{"formula": "In3Ga2Al2As7", "sg": "I-4m2, No. 119", "case": "neutral Al on the Ga site, supercell of 28 atoms", "xc": "hybrid DFT (HSE06)", "calculated width of the largest electronic gap close to EF [eV]": 1.264, "calculated E_LUMO − E_HOMO [eV]": 1.264}
{"formula": "TiTa2Nb3C3", "sg": "R3, No. 146", "case": "neutral Ta monovacancy (site 2 of 2), supercell of 36 atoms", "xc": "hybrid DFT (HSE06)", "density of states N(E) averaged over approximately EF ± 0.4 eV [states/eV per atom]": 0.414}
{"formula": "Pb4F7I", "sg": "Cmcm, No. 63", "case": "neutral F monovacancy (11-fold site), supercell of 24 atoms", "xc": "DFT (PBEsol)", "M_tot per cell [μB]": 1, "maximum site-projected spin moment [μB]": 0.060}
{"formula": "CaAu6Ga2", "sg": "P-31m, No. 162", "case": "neutral Ga monovacancy, supercell of 27 atoms", "xc": "DFT (r2SCAN)", "density of states N(E) averaged over approximately EF ± 0.4 eV [states/eV per atom]": 0.348}
{"formula": "Na2Li2CaBi2(11-20) slab", "sg": "R-3m, No. 166", "case": "7.4 Å slab", "xc": "PET-OMat-S (machine-learned potential)", "surface energy σ [J m⁻²]": 0.4}
{"formula": "SrNi2ZnF8(100) slab", "sg": "Cmmm, No. 65", "case": "10.2 Å slab", "xc": "r2SCAN+rVV10", "surface energy σ [J m⁻²]": 0.8}
{"formula": "Sr2Sn", "case": "slab model of the (001) surface, approximately 10 Å thick, with Eu on the outermost Sr sites", "xc": "hybrid DFT (HSE06)", "maximum site-projected spin moment [μB]": 7.019}
{"formula": "Ba4Ga2O", "sg": "P21/m, No. 11", "case": "Al on the Ga site (7-fold site), 1/8 substitution", "xc": "hybrid DFT (HSE06)", "density of states N(E) averaged over approximately EF ± 0.4 eV [states/eV per atom]": 0.614}
{"formula": "YHf2Zr3N6", "sg": "P-1, No. 2", "case": "neutral Zr on the Hf site, supercell of 36 atoms", "xc": "DFT (PBEsol)", "density of states N(E) averaged over approximately EF ± 0.4 eV [states/eV per atom]": 0.298}
{"formula": "Cu3AsS2Se2", "sg": "Fmm2, No. 42", "case": "Sb on the As site, 1/4 substitution", "xc": "SOGGA", "remark": "doubtful: it includes the strain energy of another functional's geometry", "substitutional energy [eV]": -0.1}
{"formula": "Ni3AlZn2Ga", "sg": "C2/m, No. 12", "xc": "SCAN", "remark": "doubtful: it includes the strain energy of another functional's geometry", "Ni3Zn3Ga–Ni3Al3Ga mixing energy (R-3m endmembers as reference) [meV/atom]": 1.882}
{"formula": "BaRuV2O8(10-10) slab", "sg": "P-3m1, No. 164", "case": "4.8 Å slab", "xc": "HISS", "total magnetic moment per atom [μB/atom]": 0.2}
{"formula": "TaWS2Te2", "sg": "P3m1, No. 156", "xc": "optB88-vdW", "remark": "doubtful: the average over energy may be far from the value at the Fermi level itself, and can even change the other way", "density of states N(E) averaged over approximately EF ± 0.4 eV [states/eV per atom]": 0.491}
{"formula": "V3Al", "sg": "P4/mmm", "xc": "DFT (LDA)", "density of states N(E) averaged over approximately EF ± 0.4 eV [states/eV per atom]": 0.835}
{"formula": "BaLaBi", "sg": "I4/mmm, No. 139", "case": "neutral La on the Ba site, supercell of 30 atoms", "xc": "DFT (r2SCAN)", "density of states N(E) averaged over approximately EF ± 0.4 eV [states/eV per atom]": 1.097}
{"formula": "YSc3In2N6", "sg": "P-3m1, No. 164", "case": "neutral N monovacancy (next to 3 In and 3 Sc), supercell of 36 atoms", "xc": "DFT (r2SCAN)", "mean radial displacement of the defect's first coordination shell (positive outward) [angstrom]": 0.059, "largest host-atom relaxation distance [angstrom]": 0.139}
{"formula": "tungsten telluride", "sg": "P-6m2, No. 187", "case": "two-dimensional (2D) nanosheet, 3 layers thick", "xc": "rVV10", "cleaving energy [J m⁻²]": 0.4}
{"formula": "TiNb2N3(11-20) slab", "sg": "P-6m2, No. 187", "case": "7.3 Å slab", "xc": "DFT (r2SCAN)", "calculated band gap Eg [eV]": 0.0}
{"formula": "Hf3Zn2(110) slab", "sg": "P4/mmm, No. 123", "case": "4.6 Å slab", "xc": "DFT (r2SCAN)", "density of states N(E) averaged over approximately EF ± 0.2 eV [states/eV per atom]": 0.963}
{"formula": "InAlSbAs(11-20) slab", "sg": "P3m1, No. 156", "case": "13.0 Å slab", "xc": "hybrid DFT (HSE06)", "valence band maximum below the vacuum level [eV]": 5.3}
{"formula": "Ba3SrZr2S4Te4", "sg": "Amm2, No. 38", "xc": "BLYP", "remark": "doubtful: the gap is so narrow that the bands may be crossed or inverted", "calculated band gap Eg [eV]": 0.0}
{"formula": "V2Mo13", "sg": "P-1", "case": "(110) surface, 8.3 Å film", "xc": "hybrid DFT (HSE06)", "density of states N(E) averaged over approximately EF ± 0.2 eV [states/eV per atom]": 0.625}
{"formula": "Cd3Hg2S5", "sg": "Imm2, No. 44", "xc": "DFT (r2SCAN)", "lattice parameter along the a axis [angstrom]": 4.179, "unit-cell edge length b [angstrom]": 20.86, "cell length c [angstrom]": 5.905, "ρ_calc [g/cm^3]": 5.799, "nearest-neighbor distance averaged over all atoms [angstrom]": 2.551, "shortest interatomic distance [angstrom]": 2.547}
{"formula": "Pt4Ni4Ge5Si3", "sg": "Cm", "xc": "r2SCAN+rVV10", "density of states N(E) averaged over approximately EF ± 0.4 eV [states/eV per atom]": 0.307}